Crystal  System  Theory  Remark  Final-state energy relative to the isolated neutral dangling bond and gas-phase H<sub>2</sub>S [eV]
undercoordinated Si atom (two bonds to O, one to Si, one dangling) near the boundary between SiO<sub>2</sub> and the (110) surface of Si<sub>0.75</sub>Ge<sub>0.25</sub> strained to a Si substrate  1.4 Å into the amorphous SiO2 from interface 1, total charge 0, reaction: Si• + H2S → Si-SH + H  LC-ωPBE  one path at one site in one model; the bonds that change differ from those named; the released atom ends up bonded, not free; an end point may not be fully relaxed; not checked against measurements  -0.63